DFT results

When TaNbBi2 [Imm2, No. 44] is calculated with PET-MAD-S 1.6+D3(BJ) (machine-learned potential), the shear modulus (Hill average) is 67.99 GPa, the Young's modulus (Hill average) is 172.6 GPa, the Poisson's ratio (Hill average) is 0.269, the longitudinal speed of sound in a polycrystal is 4.108 km/s, the transverse speed of sound in a polycrystal is 2.308 km/s and the elastic Debye temperature is 270.9 K.
When InGaPAs [P-4m2, No. 115] (+0.75% isotropic strain within the (001) plane) is calculated with GFN1-xTB (tight binding), the lowest optical phonon at the zone centre (negative if imaginary) is 33.11 cm⁻¹.
When Pb2SnTiO6 [Fm-3m, No. 225] (under 3 GPa pressure) is calculated with MACE-MPA-0 (machine-learned potential), the bulk modulus is 176 GPa.
When CdZnO2 [Pmc21, No. 26] (+2.25% isotropic strain within the (010) plane) is calculated with PBEsol (remark: without LO-TO splitting), the highest zone-center phonon frequency is 510 cm⁻¹.
We ran PBEsol on KLaMg2O4 [P4/mmm, No. 123] (+3% isotropic strain within the (001) plane) and found that its strain normal to the (001) plane is -0.990 %.
We ran PBEsol on Hg4S2SeTe [P3m1, No. 156] (P3m1 site ordering, fraction of unlike pairs = 30%) and found that its energy relative to the P3m1 order with 40% unlike pairs is -0.072 meV/atom.
We ran GFN1-xTB (tight binding) on In2AlP3 [P-3m1, No. 164] (P3m1 site ordering, fraction of unlike pairs = 17%) and found that its volume is 19 Å³ per atom.
When Na2MoO4 [Fd-3m, No. 227] (+1% isotropic strain within the (001) plane) is calculated with PBEsol, the energy relative to the unstrained cell is 0.852 meV/atom and the mean in-plane stress, positive in tension is 1.061 GPa.